Calculations on GeSb2Te4 (0001) (R-3m) with a NbB2 (10-11) (P6/mmm) overlayer with r2SCAN+rVV10 (remark: this method failed a lab check: work of separation) yield an ideal work of separation of 0.728 J/m².
With r2SCAN+rVV10, we obtain for HfZrO4 (001) (P21) [ferroelectric hafnia (100)] with a Mo2GaC (0001) (P63/mmc) overlayer (remark: this method failed a lab check: work of separation) an ideal work of separation of 2.33 J/m².
Calculations on BAs (111)A (F-43m) with a SrZnO2 (001) (Pnma) overlayer, fit 2 with r2SCAN+rVV10 yield an ideal work of separation of 2.61 J/m², a shortest interatomic distance across the interface of 1.45 Å and an interfacial dipole of -0.955 eV.
Calculations on La2Hf2O7 (110) (Fd-3m) with a NbFeSb (110) (F-43m) overlayer with r2SCAN+rVV10 yield an ideal work of separation of 1.21 J/m², a shortest interatomic distance across the interface of 1.85 Å and an interfacial dipole of 1.24 eV.